- TiMo2Ga (space group P4/mmm): r²SCAN-L formation energy -0.2 eV per atom